Calculated properties

When a neutral C interstitial in V6RhPd (Pm-3) (32-atom cell) is calculated with r2SCAN, the largest atomic shift in the host crystal is 0.406 Å.
When a neutral native cesium interstitial (Cs_i) in orthorhombic Cs2PdSeTe (Imm2) (35-atom cell) is calculated with r2SCAN, the largest atomic shift in the host crystal is 1.184 Å.
When a neutral Br interstitial in Sr2H2BrI (P4mm) (24-atom cell) is calculated with r2SCAN, the largest atomic shift in the host crystal is 3.087 Å.
We ran r2SCAN on a neutral O interstitial in Hf4C3S (R-3m) (32-atom cell) and found that its largest atomic shift in the host crystal is 0.350 Å.
When neutral oxygen at an interstitial site (O_i) in tetragonal HfZrAg (P4/nmm) (24-atom cell) is calculated with r2SCAN, the largest atomic shift in the host crystal is 0.043 Å.
We ran r2SCAN on a neutral Y interstitial in Y3PtAuAgIn3 (P3) (27-atom cell) and found that its largest atomic shift in the host crystal is 0.832 Å.
When a neutral Zr vacancy (14-fold site) in Zr6MnSn2 (P-62m) (27-atom cell) is calculated with r2SCAN, the largest atomic shift in the host crystal is 0.249 Å.
When a neutral native aluminum interstitial (Al_i) in tetragonal NbPd5Al (P4/mmm) (28-atom cell) is calculated with r2SCAN, the largest atomic shift in the host crystal is 0.072 Å.
We ran r2SCAN on a neutral native platinum interstitial (Pt_i) in tetragonal CaLa2Pt2 (P4/mbm) (30-atom cell) and found that its largest atomic shift in the host crystal is 0.531 Å.
When a neutral native calcium interstitial (Ca_i) in rhombohedral Ca3Cu4 (R-3) (28-atom cell) is calculated with PBEsol (remark: doubtful: the cell, or its vacuum, may be too small for this result), the largest atomic shift in the host crystal is 2.361 Å.
We ran r2SCAN on a neutral B interstitial in TaNbW4Mo2 (P-4m2) (32-atom cell) and found that its largest atomic shift in the host crystal is 0.372 Å.
When neutral copper at an interstitial site (Cu_i) in monoclinic SrCaPb2Te4 (P2/m) (32-atom cell) is calculated with r2SCAN, the largest atomic shift in the host crystal is 0.267 Å.